First-principles data

| crystal | space group | system | functional | remark | result |
|---|---|---|---|---|---|
| In-Ga-Zn oxide (amorphous, 1:1:4 metal atomic ratio) | - | O atom (bonded to 1 In and 2 Ga; 3.86 Å from the defect) at interstitial H (charge +1; as a hydroxyl; nearest metals Zn at 2.3 Å, Ga at 2.4 Å, Zn at 2.5 Å, Ga at 2.6 Å and Zn at 3.1 Å) | LAK on r2SCAN geometries | such values missed their lab check; a learned potential made the glass; includes a lasting rearrangement of the glass | oxygen-17 quadrupolar coupling C_Q 4.31 MHz |
| HfO2 | Pca21 | Si on Hf's site next to Zr on Hf's site, charge +1, spin 1/2, about C1 symmetry, nucleus: Zr with 7 O at 2.00 to 2.71 Å, part of the defect, 2.71 Å from the atom with the most spin | HSE06 | the isotropic part is numerically unsure by about 3 MHz; the electron may be partly the host's own; the isotropic part lacks core polarization | isotropic ⁹¹Zr HFCC 2.36 MHz |
| α-quartz SiO$_{2}$ | - | $\mathrm{S_{O}}$–$\mathrm{Ga_{Si}}$, charge +2, spin 1/2, about C1 symmetry, nucleus: O with 2 Si at 1.59 to 1.63 Å, 3.85 Å from the atom with the most spin | HSE06 | - | ¹⁷O HFC principal value A$_{ii}$ (lowest in magnitude) -2.34 MHz; principal component of A(¹⁷O) with the second-largest magnitude -2.43 MHz; ¹⁷O A-tensor eigenvalue of largest magnitude -4.42 MHz; core spin-polarisation contribution to A$_{iso}$(¹⁷O) 0.36 MHz |
| 4H-SiC | P6$_{3}$mc, No. 186 | $\mathrm{Mg_{Si}}$–$\mathrm{B_{C}}$, hk configuration, Si(h) and C(k) sites, total magnetic moment 1 μ_B for q = 0 and 0 μ_B for q = -1 | r²SCAN | one charge is never the lowest (negative U); from an extrapolated curve; such barriers missed their lab check, and real ones can be far lower | classical barrier to hole trapping by the defect in charge state -1, from configuration-coordinate curves 0.10 eV |
| Si-for-Nb substitution in amorphous Ni$_{60}$Nb$_{40}$ | - | site average | PBEsol on r2SCAN geometries | not checked against measurements; a learned potential made the glass; only 2 sites gave a value | substitutional formation energy referenced to bulk Si and bulk Nb -0.58 eV |
| W | Pm$\bar{3}$n, No. 223 | $\mathrm{Rh_{W}}$, lowest-energy inequivalent site | r²SCAN | not checked against measurements | Rh defect formation energy (reference: elemental bulk Rh) -0.05 eV |
| amorphous GaZnO_x (Ga/Zn = 2/1) | - | Ga atom (bonded to 4 O; 3.86 Å from the defect) at an O vacancy with two H 3.4 and 5.8 Å away (charge +2; as one H on metal and a hydroxyl; the missing O was bonded to 2 Ga and 1 Zn; the metals nearest to the vacant site are Ga at 1.7 Å, Ga at 2.0 Å, Zn at 2.2 Å, Ga at 3.3 Å and Zn at 3.4 Å) | HSE06 on r2SCAN geometries | such values missed their lab check; a learned potential made the glass; includes a lasting rearrangement of the glass | NQCC C_Q for Ga-71 22.5 MHz |
| O dangling bond (backed by one Si) with added H near the interface of amorphous SiO2 on monolayer MoS2 | - | 0.7 angstroms inside the SiO$_{2}$ (amorphous) from interface 2 | HSE06+D3(BJ) | one site in one model; shallow levels aren't counted; a lower structure may be missing | energetically favoured defect charge q throughout the energy gap of single-layer MoS$_{2}$ 0.00 e |